Task: estimate the DFT-LDA result for Co1 Fe3 Ni1 (Cmcm, orthorhombic) (remark: doubtful: it includes the strain energy of another functional's geometry).
Answer: excess enthalpy over a mechanical mixture of Fmmm Fe3Co2 and Fmmm Fe3Ni2 43.11 meV/atom

Q: What does SOGGA give for Co1 Fe6 Ni3 (Amm2, orthorhombic) (remark: doubtful: the cell and its end members may not have kept one structure)?
A: The excess enthalpy over a mechanical mixture of Fmmm Fe3Co2 and Fmmm Fe3Ni2 is 20.17 meV/atom.